| Formula | Space group | Functional | Remark | net magnetization [μ_B/atom] |
|---|---|---|---|---|
| MgZr4Al3C5Bi2 | #187 | DFT-r2SCAN | - | 0.00 |
| BaThRu2Si2 | #51 | DFT-r2SCAN | - | 0.00 |
| Rb12AgU5Br36 | P-1 | r2SCAN+U | the magnetic order is undecided | 0.09 |
| NaCa6GdF16 | P-6m2 | r2SCAN0 | the magnetic order is undecided | 0.29 |